| Formula | System | Theory | Remark | Result |
|---|---|---|---|---|
| the gas-phase oxidative addition Rh(acac) + N2H4 → Rh(acac)(NH2)2 | acac: acetylacetonate | ωB97M-V//ωB97X-D3(BJ) | this method missed its lab check on transition metals' reaction enthalpies; a ground state's spin is unsure | reaction enthalpy at 298 K -234.4 kJ/mol; Gibbs energy of reaction at 100 °C and 1 bar -168.8 kJ/mol; Gibbs energy of reaction at 200 °C and 1 bar -151.6 kJ/mol; Gibbs energy of reaction at 300 °C and 1 bar -134.9 kJ/mol; Gibbs energy of reaction at 400 °C and 1 bar -118.6 kJ/mol |
| silyl-transfer reaction TaI₅ + SiH₂Cl₂ → Ta(SiHCl₂)I₄ + HI in the gas phase | - | CCSD(T)//ωB97X-D3(BJ) | not checked against measurements | reaction enthalpy at 298 K 94.0 kJ/mol |
| gas-phase reaction SiCl(CH3)3 + cyclo[OSiH2OSiH2] → Si(CH3)3(OSiH2OSiH2Cl) | second reactant: a molecular model of a siloxane ring of two Si; surface modeled: silica | PW6B95-D3(BJ)//ωB97X-D3(BJ) | not checked against measurements | reaction enthalpy at 298 K -133.6 kJ/mol |
| gas-phase ligand exchange between WOF₄ and AlH₃ to form WH(O)F₃ and AlH₂F | - | PBE0-D3(BJ)//ωB97X-D3(BJ) | not checked against measurements | reaction enthalpy at 298 K -52.1 kJ/mol |